Calculated properties

We ran r2SCAN on a (110) surface slab of intermetallic Sc2RuSn (thickness ≈ 9 Å, indices referred to the ordered cell, Fe substituted for the outermost Ru) (remark: doubtful) and found that its work function is 3.83 eV. We ran AM05 on the intermetallic Mg2Pd4AuBi (11-20) surface in R-3m (11.3 Å slab) and found that its work function is 4.11 eV. When the intermetallic ScHfNi (001) surface in Pnma (11.4 Å slab) is calculated with r2SCAN, the work function is 3.01 eV. We ran GAM on the (110) surface of WPd3Cu2 in P4/mmm (5.9 Å film) and found that its work function is 4.54 eV. When the (10-10) surface of TiNbSi in P-62m (17.6 Å film) is calculated with HISS+SOC, the work function is 4.11 eV. We ran MVS on a (001) surface slab of intermetallic La3Pt2Cu4 (thickness ≈ 8 Å, indexed as {10-11} in the underlying hexagonal cell) and found that its work function is 3.11 eV. When the (100) surface of Au6Cu3Ga2 in P-1 (4.6 Å film) is calculated with r2SCAN (remark: doubtful), the work function is 4.78 eV. When the intermetallic Zr2In (11-20) surface in P6_3/mmc (10.0 Å slab) is calculated with PBEsol, the work function is 4.19 eV. When the (100) surface of Sb5Se5S2 in C2/m (6.6 Å film) is calculated with HSEsol, the work function is 5.06 eV. When a (110) surface slab of intermetallic Ta3Ag2 (≈7 Å thick, Ag → Cu substitution at the outermost Ag sites) is calculated with HSE12s, the work function is 4.48 eV. When the (010) surface of MoRhP in Pnma (5.8 Å film) is calculated with r2SCAN+rVV10, the work function is 4.84 eV. We ran r2SCAN on the Li_Pt defect in a sheet of PtTeSe4 (x_Li = 25%) and found that its work function is 5.52 eV.